DFT results

Ca4Ir (Pm-3m, cubic), Co_Ir, 1 in every 8 substituted
functional: r2SCAN+rVV10
remark: doubtful: it includes the strain energy of another functional's geometry
substitution energy E_sub: 2.00 eV

L12 Pt3Sn (Pm-3m, cubic), Au_Sn, 1 in every 8 substituted
functional: PBEsol
substitution energy E_sub: 1.84 eV

Tl2Pt2O7 (Fd-3m), Ga substituting for Tl, 1 in 8
functional: WC
remark: doubtful: it includes the strain energy of another functional's geometry
substitution energy E_sub: -1.90 eV

Ba5In2Sn (Fmmm), Ga substituting for Sn, 1 in 4
functional: HSE06
substitution energy E_sub: 1.31 eV